- Ta2NbTiN4 (Pmm2), on the lattice of Ta2NbVN4: GGA-PBEsol electronic DOS in a window of about ±0.2 eV centered on the Fermi energy 0.429 states/eV per atom
- PbO2 (C2/m, no. 12), at 12 GPa: AM05 electronic DOS in a window of about ±0.2 eV centered on the Fermi energy 0.196 states/eV per atom
- Cr2Fe (Cmcm, no. 63): r²SCAN (remark: doubtful) electronic DOS in a window of about ±0.2 eV centered on the Fermi energy 0.716 states/eV per atom, spin polarisation near the Fermi level 26.68 %, largest on-site spin moment 2.727 μ_B
- NbRhAl2 (P4/mmm, no. 123): r²SCAN electronic DOS in a window of about ±0.2 eV centered on the Fermi energy 0.360 states/eV per atom, isotropically averaged Drude plasma energy 4.815 eV, ωp (basal plane) 5.005 eV, c-axis Drude plasma frequency 4.409 eV, orientation-averaged ρλ product 14.14 10⁻¹⁶ Ω m², basal-plane resistivity scaling figure of merit (ρ0λ) 12.83 10⁻¹⁶ Ω m²
- ZrTe2 (R-3m, no. 166): SCAN+rVV10 electronic DOS in a window of about ±0.2 eV centered on the Fermi energy 0.239 states/eV per atom
- WTi2C3 (Amm2, no. 38): HSE12s electronic DOS in a window of about ±0.2 eV centered on the Fermi energy 0.399 states/eV per atom
- Al2HfN2 (R-3m, no. 166): rVV10 electronic DOS in a window of about ±0.2 eV centered on the Fermi energy 0.312 states/eV per atom, Hill-averaged shear modulus GH 112.7 GPa, Young's modulus E in the Hill approximation 277.6 GPa, elastic constant C11 374.3 GPa, elastic constant C12 83.61 GPa, elastic constant C13 85.91 GPa
- BaEu4Sc (P4/mmm, no. 123): GGA-PBEsol electronic DOS in a window of about ±0.2 eV centered on the Fermi energy 1.650 states/eV per atom, spin polarisation near the Fermi level 28.71 %, Hill-averaged shear modulus GH 10.76 GPa, Young's modulus E in the Hill approximation 26.69 GPa, elastic constant C11 29.97 GPa, elastic constant C12 6.89 GPa
- MoIrGe (F-43m, no. 216): GGA-PBEsol electronic DOS in a window of about ±0.2 eV centered on the Fermi energy 0.776 states/eV per atom, average Fermi velocity 3.621 10⁵ m/s, Hill-averaged shear modulus GH 61.70 GPa, Young's modulus E in the Hill approximation 169.3 GPa, elastic constant C11 280.2 GPa, elastic constant C12 191.0 GPa
- TaPtS3Se (P3m1, no. 156): DFT-LDA electronic DOS in a window of about ±0.2 eV centered on the Fermi energy 0.363 states/eV per atom
- LaRhSi (P4/nmm): PBEsol+U electronic DOS in a window of about ±0.2 eV centered on the Fermi energy 0.830 states/eV per atom
- Ti2GeAsTe2 (P-4m2, no. 115): rVV10 electronic DOS in a window of about ±0.2 eV centered on the Fermi energy 0.402 states/eV per atom, Hill-averaged shear modulus GH 29.51 GPa, Young's modulus E in the Hill approximation 73.42 GPa, elastic constant C11 140.0 GPa, elastic constant C12 48.56 GPa, elastic constant C13 22.75 GPa